Compound & Symmetry & Method & Remark & Density of states within about 0.2 eV of the Fermi level [states/eV per atom] \\
\hline
Ni$_{3}$Sn & Pmmn, No. 59 & PBEsol & doubtful & 0.622 \\